Computed values

| compound | system | functional | remark | thermochemical reaction threshold ΔE(0 K) [eV] |
|---|---|---|---|---|
| gas-phase dissociative ionization e⁻ + AlMe(vinyl) → AlMe + C2H3⁺ + 2 e⁻ | - | PBE0-D3(BJ)//ωB97X-D3(BJ) | not checked against measurements | 11.01 |
| gas-phase dissociative electron attachment e⁻ + Te(OMe)2 → Te(OMe)⁻ + OCH3 | - | B2GP-PLYP-D3(BJ)//ωB97X-D3(BJ) | not checked against measurements | 0.55 |
| gas-phase reaction e + C2H3Cl → CHClCH + H⁺ + 2e | parent molecule: chloroethylene | CCSD(T)//ωB97X-D3(BJ) | - | 18.37 |
| gas-phase dissociative electron attachment e⁻ + Ga(SMe)3 → Ga(SMe)2⁻ + SMe | - | ωB97M-V//ωB97X-D3(BJ) | not checked against measurements | 1.06 |